DFT results

1. MnCa2SbO6 in #11: r2SCAN formation energy -2.48 eV per atom
2. Ni3N in #182: r2SCAN shear modulus 79 GPa, Young's modulus 213 GPa
3. Sn2Ni2Lu in #11: r2SCAN computed band gap 0.00 eV
4. Rh2CoSe4 in #227: r2SCAN linear response, Monte Carlo Néel temperature by linear response 289 K
5. Ta2CeSi2N in #123: PBE formation energy -0.84 eV per atom
6. CuLuOTe in #129: DD-r2SCANH with spin-orbit coupling excess of the least direct gap over the band gap by DD-r2SCANH 0.59 eV
7. Os2Sc in #227, compare: structure: PBE volume in PBE 16.82 Å³ per atom, formation energy in PBE -0.307 eV per atom
8. MnTe in P4/nmm: r2SCAN+rVV10 magnetic moment 0.00 μB per atom